{"compound": "initially clean GaN(10-10) with 3.0 adsorbed HCl molecules per nm²", "system": "A = 0.99 nm² per surface cell", "method": "r²SCAN+rVV10", "remark": "from a provisional projection", "ICOHP_avg,before of retained Ga–N back bonds for surface Ga that ends up bonded to 1 added Cl [eV]": -6.69, "post-modification mean ICOHP of surviving back bonds to N at surface Ga bonded to 1 added Cl [eV]": -5.49}
{"compound": "AlN(10-10), with one OH on each top Al and one H on each top N, after replacing 4.3 OH per nm² by F", "system": "A = 0.93 nm² per surface cell", "method": "r²SCAN+rVV10", "remark": "from a provisional projection; the starting surface has a lower form", "ICOHP_avg,before of retained Al–N back bonds for surface Al that ends up bonded to 1 added F [eV]": -5.43, "post-modification mean ICOHP of surviving back bonds to N at surface Al bonded to 1 added F [eV]": -5.47}
{"compound": "Cl-covered TiN(100) at a coverage of 2.8 Cl atoms/nm², starting from the clean surface", "system": "A = 0.71 nm² per surface cell", "method": "r²SCAN+rVV10", "remark": "from a provisional projection", "ICOHP_avg,before of retained Ti–N back bonds for surface Ti that ends up bonded to 1 added Cl [eV]": -3.52, "post-modification mean ICOHP of surviving back bonds to N at surface Ti bonded to 1 added Cl [eV]": -3.03}
{"compound": "a-Si3N4 with mixed NH2/NH termination (restructured, HF uptake of 6.9 molecules nm⁻²)", "system": "A = 1.16 nm² per surface cell", "method": "r²SCAN+rVV10", "remark": "a rebuilt layer, which a real surface needn't reach; from a provisional projection; one patch of a glass that a learned potential made", "ICOHP_avg,before of retained Si–N back bonds for surface Si that ends up bonded to 1 added F [eV]": -8.25, "post-modification mean ICOHP of surviving back bonds to N at surface Si bonded to 1 added F [eV]": -8.51}
{"compound": "O-adsorbed cubic TaN(100) (θ = 2.6 O/nm², initially adsorbate-free surface)", "system": "A = 0.77 nm² per surface cell", "method": "r²SCAN+rVV10", "remark": "a rebuilt layer, which a real surface needn't reach; from a provisional projection; r2SCAN+rVV10's magnetism here may be an artefact; the starting surface has a lower form", "ICOHP_avg,before of retained Ta–N back bonds for surface Ta that ends up bonded to 1 added O [eV]": -3.91, "post-modification mean ICOHP of surviving back bonds to N at surface Ta bonded to 1 added O [eV]": -3.71}